Simulation summary

Q: What does a learned potential, harmonic, on a structure that the potential relaxed and DFT didn't give for Na₈SnSi₆O₁₈ (R-3c) (element: Na)?
A: The lowest zone-center optical phonon frequency (MLIP, imaginary shown as negative) is -101 cm^-1, the ω_max(Γ) (MLIP, no LO-TO splitting) is 1152 cm^-1, the lowest phonon frequency at cell-doubling wavevectors from a machine-learning potential (negative if imaginary) is -75 cm^-1, the largest imaginary phonon frequency from a machine-learning potential (given as negative, 0 if none) is -101 cm^-1 and the MLIP maximum phonon frequency is 1211 cm^-1.

Q: What does a learned potential, harmonic, on a structure that the potential relaxed and DFT didn't give for sodium thallium telluride (Na₄Tl₁₅Te₂₀) (I4) (element: Na)?
A: The lowest zone-center optical phonon frequency (MLIP, imaginary shown as negative) is 25 cm^-1, the ω_max(Γ) (MLIP, no LO-TO splitting) is 158 cm^-1, the lowest phonon frequency at cell-doubling wavevectors from a machine-learning potential (negative if imaginary) is 16 cm^-1, the largest imaginary phonon frequency from a machine-learning potential (given as negative, 0 if none) is 0 cm^-1, the MLIP maximum phonon frequency is 158 cm^-1 and the MLIP-predicted mean phonon wavenumber is 78 cm^-1.

Task: estimate the PET-MAD, harmonic (on a structure that the potential relaxed and DFT didn't) result for Hg(IO3)2 (P3).
Answer: lowest zone-center optical phonon frequency (MLIP, imaginary shown as negative) 35 cm^-1, ω_max(Γ) (MLIP, no LO-TO splitting) 766 cm^-1, lowest phonon frequency at cell-doubling wavevectors from a machine-learning potential (negative if imaginary) 27 cm^-1, largest imaginary phonon frequency from a machine-learning potential (given as negative, 0 if none) 0 cm^-1, MLIP maximum phonon frequency 775 cm^-1 and MLIP-predicted mean phonon wavenumber 309 cm^-1

Task: estimate the a learned potential, harmonic, on a structure that the potential relaxed and DFT didn't result for Na3LiBe2F8 (C2/c).
Answer: lowest zone-center optical phonon frequency (MLIP, imaginary shown as negative) 62 cm^-1, lowest phonon frequency at cell-doubling wavevectors from a machine-learning potential (negative if imaginary) -12 cm^-1 and MLIP maximum phonon frequency 1001 cm^-1